DFT results

formula, symmetry, case, functional, remark, result
diamond cubic elemental silicon, -, "Ta_i diffusion, path: the lowest for long-range travel, charge 0", GGA-PBEsol, a change of spin could lower the barrier, migration barrier 2.67 eV
tetragonal MoSi2 (moly disilicide), "I4/mmm, no. 139", "vacancy-mediated migration of Au, on Si's site, paired with a vacancy of Si", RPBE on r2SCAN geometries, not checked against measurements; activation energies built on it missed their lab check, migration barrier (within the (001) plane) 0.68 eV; upper bound on the migration barrier (in all three dimensions) 1.64 eV; top of the highest hop in which the guest moves (above the lowest guest-vacancy pair) 0.16 eV
tetragonal Os2Al3, "I4/mmm, no. 139", Os_Al-V_Al pair, r²SCAN, this method missed its lab check on diffusion in compounds; its lowest form is Os vacancy plus 2 × Os on Al's site; uses lower magnetic states in which it wasn't relaxed, "migration barrier (in the basal plane) 1.63 eV; activation energy of diffusion, formation plus migration (in the basal plane, stoichiometric crystal at 300 °C) 4.91 eV; saddle-point energy relative to the unreconstructed defect (in the basal plane) 1.09 eV"
diffusion of the Al self-interstitial along the Σ9 (221)[1-10] symmetric tilt grain boundary in CsCl-type RuAl, -, -, GGA-PBEsol, not checked against measurements; a path might leave an antisite behind; may depend on the cell's width, migration barrier (along [1-10]) 2.63 eV
isolated surface vacancy on fcc-Ir(111), -, ideal cut, RPBE, the same calculation in r2SCAN missed its lab check on pure metals' adatoms, "migration barrier 2.07 eV; activation energy of diffusion, formation plus migration 3.53 eV"
wurtzite aluminium nitride, "P63mc, no. 186", "Al-vacancy-assisted migration of Al-site Ge, path: the lowest for long-range travel within one plane, charge -2", HSE, not checked against measurements, migration barrier 2.47 eV
orthorhombic NiSi (nickel monosilicide), "Pnma, no. 62", "vacancy-mediated migration of Co, on Si's site, paired with a vacancy of Si, axes b < a < c", optB86b-vdW on r2SCAN geometries, not checked against measurements; an upper bound; activation energies built on it missed their lab check, migration barrier (along [010]) 0.67 eV; upper bound on the migration barrier (in all three dimensions) 1.49 eV; top of the highest hop in which the guest moves (above the lowest guest-vacancy pair) 0.42 eV
hexagonal Ti5Si3 (pentatitanium trisilicide), "P63/mcm, no. 193", "vacancy-mediated migration of Co, on Ti's site, paired with a vacancy of Ti", RPBE on r2SCAN geometries, not checked against measurements; activation energies built on it missed their lab check, migration barrier (along [001]) 2.45 eV; upper bound on the migration barrier (in all three dimensions) 3.07 eV; top of the highest hop in which the guest moves (above the lowest guest-vacancy pair) 2.11 eV
cubic Nb (columbium), "Im-3m, no. 229", "vacancy-mediated migration of Al, on Nb's site, paired with a vacancy of Nb", PBEsol on r2SCAN geometries, not checked against measurements, migration barrier (in all three dimensions) 0.74 eV; top of the highest hop in which the guest moves (above the lowest guest-vacancy pair) 0.74 eV; solute-vacancy binding energy (positive if they attract) 0.27 eV
cubic TiC (titanium(IV) carbide), "Fm-3m, no. 225", "vacancy-mediated migration of Au, on C's site, paired with a vacancy of C", r²SCAN, not checked against measurements; activation energies built on it missed their lab check, migration barrier (in all three dimensions) 3.20 eV; top of the highest hop in which the guest moves (above the lowest guest-vacancy pair) 1.71 eV
the Mo vacancy on bcc Mo(110), -, ideal cut, RPBE, the same calculation in r2SCAN missed its lab check on pure metals' adatoms, "migration barrier (along [001]) 1.25 eV; activation energy of diffusion, formation plus migration (along [001]) 2.60 eV; migration barrier (across [001]) 1.25 eV; activation energy of diffusion, formation plus migration (across [001]) 2.60 eV"
rutile tin(IV) oxide, "P42/mnm, no. 136", "In_i diffusion, path: the lowest for long-range travel along one line, charge +3", HSE, not checked against measurements, migration barrier 0.37 eV